H3PO4 attack on an AlCl2(H2O)-NH2 cluster representing AlN with Al–N bond rupture in aqueous medium, 3 further explicit waters, etchant at 1 mol/L, a path on which the metal first binds the new group by ωB97M-V/SMD//B3LYP-D4 (remark: this method missed its lab check; includes the metal's uptake of water; the metal may hold too few waters) → electronic energy of the product complex relative to the separated reactants -107.3 kJ/mol
the gas-phase abstraction SiH3N(CH3)2 + NH2 → SiH3N(CH2)(CH3) + NH3 by PBE0-D3(BJ)//ωB97X-D3(BJ) (remark: the same calculation in ωB97M-V missed its lab check on activation energies) → activation enthalpy at 298 K (from separated reactants, doublet path) -2.7 kJ/mol
(0001) surface of α-Al2O3, hydroxylated with 15.3 bridging OH per nm², reaction O-Si(OEt)3* + H2O → O-Si(OH)(OEt)2* + EtOH (co-reactant's ligand exchange; following O-H* + Si(OEt)4 → O-Si(OEt)3* + EtOH; the grafted Si is bonded to one O of the surface), 1.37 nm² cell by r2SCAN+rVV10 (remark: not checked against measurements) → adsorption energy before reaction (negative if bound) -0.66 eV, reaction energy (from the separated reactants to the separated products) 0.07 eV, reaction energy (from the separated reactants to the adsorbed products, before desorption) -0.55 eV, desorption energy of the gaseous product 0.62 eV
a-InGaZnO (In:Ga:Zn = 2:1:1), O atom (neighbours Ga at 1.86 Å (which has 4 O), Ga at 1.98 Å (5 O), In at 2.19 Å (6 O)), defect-free, quenched sample 6, 1 eV broadening, energy scale calibrated to ZnO's measured peak by r2SCAN with half a core hole (remark: not checked against measurements; a learned potential made the glass) → peak cross-section of the O K-edge absorption (1st of 4 peaks) 1.13 Mb, peak cross-section of the O K-edge absorption (2nd of 4 peaks) 1.16 Mb, peak cross-section of the O K-edge absorption (3rd of 4 peaks) 0.77 Mb, peak cross-section of the O K-edge absorption (4th of 4 peaks) 0.49 Mb
8-formula-unit SrZrO3 perovskite supercell with 1 Ce substituted for Zr, stress-free, space group P-1, pseudocubic axes a ≤ b ≤ c by LDA (remark: the same calculation in PBEsol on the r2SCAN+rVV10 structure missed its lab check) → optical permittivity along a 4.72, optical permittivity along b 4.77, optical permittivity along c 4.77
adsorbate-free Al(111) surface, ordered monolayer of the phosphonic acid C4H11O3P (R-PO(OH)2 → RPO3H* + ½ H2, R = butyl), 4.15 molecules per nm², 2 per cell by rev-vdW-DF2 (remark: not checked against measurements) → work function of the uncoated surface 4.23 eV
wurtzite AlN with Li on 2.08% of the cation sites and Ti on 4.17% of the cation sites, stress-free, one quasi-random Al45Ti2LiN48 cell, uniform polarization reversal through the layered hexagonal structure by HSE06 on r2SCAN+rVV10 geometries (remark: not checked against measurements) → switching barrier 175.1 meV per formula unit
BN (space group F-43m, cubic), (Si_{B} + V_{B}) complex, charge 0, spin 1, about Cs symmetry, nucleus: B with 4 N at 1.51 to 1.58 Å, 4.1 Å from the atom with the most spin, mean of 2 alike by HSE06 (remark: the sign means little, as η is near 1) → quadrupole coupling eQVzz/h of ¹¹B 0.65 MHz, field-gradient asymmetry η 0.93